Computed values

DFT-HSE06 gives the (V_In–W_In) defect complex in InGaZnO₄ in P2/m (ordered cation sublattice, most stable configuration taken separately for each charge state) (remark: not checked against measurements) a lowest principal value of the elastic dipole (positive if it expands the crystal) (charge 0) of -6.8 eV, a middle principal value of the elastic dipole (positive if it expands the crystal) (charge 0) of -3.7 eV and a highest principal value of the elastic dipole (positive if it expands the crystal) (charge 0) of 6.6 eV.